First-principles data

Within r2SCAN+rVV10, BiIn2 in P63/mmc, No. 194 is found to have a shear modulus of 11 GPa and a Young's modulus of 30 GPa.

GaHg2CuS4 in I-42m, No. 121 was studied in r2SCAN+rVV10, where its shear modulus equals 20 GPa and its Young's modulus equals 56 GPa.